Hf2TiSnO8 (P2) by DFT (PBE) => calculated density 6.596 g/cc, nearest-neighbor distance averaged over all atoms 2.019 Å, lattice parameter along the a axis 5.584 Å, cell length b 5.589 Å, c-axis length 5.946 Å, conventional-cell β 117.9 degrees
WSSe (R3m), nanosheet, 1 layer by PBE+D3(BJ) => hole conductivity effective mass (directional harmonic mean) 0.467 m_e